| Formula | Symmetry | Case | Method | Remark | Surface energy γ [J m-2] |
|---|---|---|---|---|---|
| BiSi2TaO8(1 0 0) | I-4m2 | 10.3 Å slab | DFT-LDA | doubtful: it includes the strain energy of another functional's geometry | 0.73 |